Computed values

| Crystal | Symmetry | Method | Result |
|---|---|---|---|
| LaNiGe | I4_1md | r²SCAN | bulk resistivity times mean free path along the axis where the product is largest 32.5 ×10⁻¹⁶ Ω m² |
| Ti4NbFe | C2/m | r²SCAN | bulk resistivity times mean free path along the axis where the product is largest 21.5 ×10⁻¹⁶ Ω m²; current spin polarisation P 20 % |
| AgAuF | P3m1 | r²SCAN | bulk resistivity times mean free path along the axis where the product is largest 94.1 ×10⁻¹⁶ Ω m² |
| Sn2BiTe | I4_1/amd | r2SCAN+rVV10 | bulk resistivity times mean free path along the axis where the product is largest 15.2 ×10⁻¹⁶ Ω m² |
| Cu6Zn5Si | Cmmm | r²SCAN | bulk resistivity times mean free path along the axis where the product is largest 12.1 ×10⁻¹⁶ Ω m² |
| Ca2Pt4ZnGa3 | P-4m2 | r²SCAN | bulk resistivity times mean free path along the axis where the product is largest 21.4 ×10⁻¹⁶ Ω m² |
| VCr3Al2 | P4mm | r²SCAN | bulk resistivity times mean free path along the axis where the product is largest 78.9 ×10⁻¹⁶ Ω m²; current spin polarisation P -5 % |
| Y10Ge3Te3 | P-62m | r²SCAN | bulk resistivity times mean free path along the axis where the product is largest 41.4 ×10⁻¹⁶ Ω m²; current spin polarisation P 46 % |
| CaMgAg | C2/m | r²SCAN | bulk resistivity times mean free path along the axis where the product is largest 19.2 ×10⁻¹⁶ Ω m² |
| Mg5Pd6Si | Cmmm | r²SCAN | bulk resistivity times mean free path along the axis where the product is largest 11.5 ×10⁻¹⁶ Ω m² |
| LaMg2In2 | I4/mmm | r²SCAN | bulk resistivity times mean free path along the axis where the product is largest 38.4 ×10⁻¹⁶ Ω m² |
| CoNiAl2 | P4/mmm | r²SCAN | bulk resistivity times mean free path along the axis where the product is largest 11.3 ×10⁻¹⁶ Ω m²; current spin polarisation P 53 % |
| K2SnBi | Pbcm | r2SCAN+rVV10 | bulk resistivity times mean free path along the axis where the product is largest 386 ×10⁻¹⁶ Ω m² |
| TaV3C2As2 | P3m1 | r²SCAN | bulk resistivity times mean free path along the axis where the product is largest 13.7 ×10⁻¹⁶ Ω m² |
| Zr3Pd4P4 | Pm | r²SCAN | bulk resistivity times mean free path along the axis where the product is largest 171 ×10⁻¹⁶ Ω m² |
| MgNiGe2 | Cmcm | r²SCAN | bulk resistivity times mean free path along the axis where the product is largest 16.1 ×10⁻¹⁶ Ω m² |